Calculated properties

TiSn$_3$S$_4$Se$_4$ [C2/m], +2.4% uniaxial strain along [001] by PBEsol => volume per atom 24 Å^3/atom
BaCaTi$_2$O$_6$ [P4/mmm], +1% uniaxial strain along [001] by PBEsol => volume per atom 12 Å^3/atom
TiNbVN3 [P3m1], +1.6% biaxial strain in the (11-20) plane by CHGNet 0.3.0 (machine-learned potential) => volume per atom 10 Å^3/atom
MgHg2Te3 [I-4m2], -0.8% uniaxial strain along [110] by PET-OMAD-S (machine-learned potential) => volume per atom 34 Å^3/atom